Compound; Space group; Case; Functional; Remark; Result
ordered Ge0.2Si0.8C; No. 119; -; r²SCAN; -; mh* (harmonic average over directions) 0.450 m_e
Y2NAs; No. 156; -; DFT-LDA; -; mh* (harmonic average over directions) 1.304 m_e
ordered Si0.5Ge2.5N4; No. 6; -0.8% biaxial strain in the (001) plane; r²SCAN; doubtful; mh* (harmonic average over directions) 4.920 m_e
NaLa2FeO6; R-3; +2% biaxial strain in the (11-20) plane; GGA-PBEsol; -; "mh* (harmonic average over directions) 2.808 m_e; maximum spin magnetic moment on a single atom 2.327 μB; ΔE vs. the undeformed cell 4.666 meV/atom; mean in-plane stress (negative in compression) 2.964 GPa"